compound, symmetry, system, functional, n(0) (IPA), IPA birefringence Δn(0) in the static limit
Tl3F5, Pnma, "gap: G0W0, wavelength: 589, thickness: 500", "r2SCAN with independent particles and G0W0's gap, at long wavelengths", 1.786, 0.010
Mn5O8, C2/m, "gap: HSE06, wavelength: 589, thickness: 50", "r2SCAN+U with independent particles and HSE06's gap, at long wavelengths", 2.47, 0.173
ZrVO4, P2/c, "gap: HSE06, wavelength: 193, thickness: 500", "r2SCAN with independent particles and HSE06's gap, at long wavelengths", 2.26, 0.124
X2-Dy2SiO5, -, "gap: HSE06, wavelength: 589, thickness: 500", "r2SCAN with independent particles and HSE06's gap, at long wavelengths", 1.781, 0.023